Compound & System & Method & Remark & Ratio of proton to deuteron diffusivity at 100 °C & Ratio of proton to deuteron diffusivity at 200 °C & Ratio of proton to deuteron diffusivity at 300 °C & Ratio of proton to deuteron diffusivity at 400 °C \\
\hline
interstitial H in amorphous In-Al-Zn oxide (In:Al:Zn = 3:1:2) & 154-atom sample no. 2 & r²SCAN + transition-state theory & a learned potential made the glass; not checked against measurements & 1.3 & 1.3 & 1.3 & 1.3 \\
H interstitial in amorphous In-Si-O (In:Si = 5:1) & 155-atom sample no. 6 & r²SCAN + transition-state theory & a learned potential made the glass; not checked against measurements & 3.0 & 2.4 & 2.0 & 1.8 \\